Calculated properties

| formula | symmetry | measured | functional | Eg (r2SCAN+SOC) [eV] |
|---|---|---|---|---|
| KPdHCl6 | P-1 | - | r2SCAN + SOC | 1.19 |
| Hf₂ON₂ | C2/c, monoclinic | - | r2SCAN + SOC | 2.61 |
| LiBeAsO₄ | I-4, tetragonal | - | r2SCAN + SOC | 5.33 |
| Li₂YPO | P4/mmm, tetragonal | - | r2SCAN + SOC | 0.25 |
| Hg₃Nb₂(SO₄)F₁₀ | Fdd2, orthorhombic | - | r2SCAN + SOC | 2.73 |
| Fr₂NaAlH₆ | Fm-3m, cubic | - | r2SCAN + SOC | 2.47 |
| beta-TeI | - | band gap 0.78 eV (β, single crystal, thermal gap from conductivity, electrical conductivity vs temperature) | r2SCAN + SOC | 0.77 |
| HgGaSeCl | P3m1, trigonal | - | r2SCAN + SOC | 1.42 |
| LiTlS | P4/nmm | - | r2SCAN + SOC | 1.10 |
| YAs₂O₄Cl | P42₁2, tetragonal | - | r2SCAN + SOC | 3.53 |
| C6H8ClN3O2 | P21/c | - | r2SCAN + SOC | 2.57 |
| K₄Cd₂PbSn | Amm2, orthorhombic | - | r2SCAN + SOC | 0.15 |
| InAlSnF₆ | Cm, monoclinic | - | r2SCAN + SOC | 3.75 |
| ABW-type CsAlSiO₄ | - | - | r2SCAN + SOC | 5.38 |
| NaH2Cl3 | P21/m | - | r2SCAN + SOC | 5.90 |
| ordered K₀.₅Li₀.₅AgCl₂ | I222, orthorhombic | - | r2SCAN + SOC | 1.86 |